{"formula": "the gas-phase ion-pair formation e⁻ + YF → Y⁺ + F⁻ + e⁻", "xc": "r²SCAN-D4//ωB97X-D3(BJ)", "remark": "not checked against measurements; a ground state's spin is unsure", "thermochemical threshold at 0 K [eV]": 9.50}
{"formula": "the gas-phase dissociative electron attachment e⁻ + GeCl → Ge⁻ + Cl", "xc": "B2GP-PLYP-D3(BJ)//ωB97X-D3(BJ)", "remark": "not checked against measurements", "thermochemical threshold at 0 K [eV]": 2.87}
{"formula": "EI fragmentation AuI + e⁻ → I⁺ + Au + 2e⁻ in the gas phase", "xc": "ωB97M-V//ωB97X-D3(BJ)", "remark": "not checked against measurements; includes a large, rough spin-orbit shift", "thermochemical threshold at 0 K [eV]": 12.57}
{"formula": "gas-phase dissociative ionization e⁻ + disilazane → SiH3NH⁺ (rearranged) + SiH3 + 2 e⁻", "xc": "ωB97M-V//ωB97X-D3(BJ)", "remark": "not checked against measurements", "thermochemical threshold at 0 K [eV]": 10.43}